* K3NaN4Br2 (No. 8), in the K3NaN4Cl2 lattice: GGA-PBEsol (remark: without LO-TO splitting) top zone-centre optical mode 1897 cm-1